Simulation summary

DFT-HSE06 run on Zn on In's site with added H near the interface of amorphous HfO2 on amorphous In2O3, 3.1 Å into the amorphous In2O3 from interface 1 (remark: one site in one model; shallow levels aren't counted; its depth differs with its charge) finished: stable charge with the Fermi level at the VBM of amorphous In2O3 = 2 e, stable charge with the Fermi level at the CBM of amorphous In2O3 = 0.00 e